The point defect Cu_{Al} in rhombohedral perovskite AlLaO3 (ground-state configuration in each charge state) was studied in DFT-HSE06 (remark: rough, as the host's stress is far from linear; the supercell may bias an open shell's anisotropy; not checked against measurements), where its hydrostatic strain-induced shift in formation energy for charge state q = -1 at ΔV/V = -1.5%, with EF at the valence band maximum equals 163 meV, its hydrostatic strain-induced shift in formation energy for charge state q = -1 at ΔV/V = +1.5%, with EF at the valence band maximum equals -160 meV, its formation enthalpy change of the defect in charge state -1 with +2% equibiaxial strain in the (001) plane, Fermi energy at the valence-band edge equals -469 meV, its E_form(ε = -1%) − E_form(ε = 0), uniaxial σ ∥ [100], q = -1, EF = EV, lowest-energy orientation equals -72 meV and its E_form(ε = +1%) − E_form(ε = 0), uniaxial σ ∥ [100], q = -1, EF = EV, lowest-energy orientation equals -107 meV.
The point defect N_{i} in 3C-CSi (3C polytype, charge 0, spin 1/2, about C2v symmetry, nucleus: C with 1 N at 1.38 Å and 2 Si at 1.79 Å, with the most spin) was studied in DFT-HSE06, where its smallest-magnitude principal value of the ¹³C hyperfine tensor equals 1.00 MHz, its intermediate-magnitude principal value of the ¹³C hyperfine tensor equals 3.30 MHz, its largest-magnitude principal value of the ¹³C hyperfine tensor equals 201 MHz and its core contribution to A_iso(¹³C) equals -77.0 MHz.